carbon at the Σ9 (114)[1-10] symmetric tilt grain boundary in fcc copper (solute coverage of one atom per 1.08 nm²) was studied in RPBE (remark: the same calculation in r2SCAN missed its lab check), where its segregation energy from an interstitial site in bulk Cu (negative if bound) (most stable site) equals -0.37 eV.